According to r2SCAN, Si₃N₄ (trisilicon tetranitride) (space group #159) (α-Si₃N₄ structure type, shear on the (0001) plane along [1̄21̄0], all other stress components relaxed) (remark: the indices depend on the axes' setting, which may be turned 180° about c from the usual one) has an interatomic distance of the most elongated Si-N neighbor pair at 0% applied shear strain of 1.719 angstrom, an interatomic distance of the most elongated Si-N neighbor pair at 1.4% applied shear strain of 1.723 angstrom, an interatomic distance of the most elongated Si-N neighbor pair at 3.5% applied shear strain of 1.730 angstrom, an interatomic distance of the most elongated Si-N neighbor pair at 7% applied shear strain of 1.741 angstrom, an interatomic distance of the most elongated Si-N neighbor pair at 10.5% applied shear strain of 1.752 angstrom and an interatomic distance of the most elongated Si-N neighbor pair at 14% applied shear strain of 1.765 angstrom.